Computed values

near-interface H interstitial at coherently strained Al₀.₅Ga₀.₅N on GaN(0001), Al₀.₅Ga₀.₅N side, 6.3 Å from interface 1, adjacent GaN (0001) with Ga polarity, charge state +1 at a 1 Ga + 1 N site, charge state -1 at a 2 Al + 1 Ga site / HISS (remark: one site in one model; the H stays a proton, with its electrons on the stack's own atoms; its depth differs with its charge; the same calculation in HSE06 missed its lab check) / effective correlation energy U_eff at charge state 0 -1.79 eV
Ag (Fm3̄m), aluminum substitutional / r2SCAN meta-GGA / Al Bader charge 0.99 e / μ(Al) 0 μ_B / d_min(Al-Ag) 2.87 angstrom